Simulation summary

SnCl₂I₂ + HI → SnClI₃ + HCl (gas-phase protonolysis); PW6B95-D3(BJ)//ωB97X-D3(BJ); enthalpy change of the reaction at 298 K -24.2 kJ/mol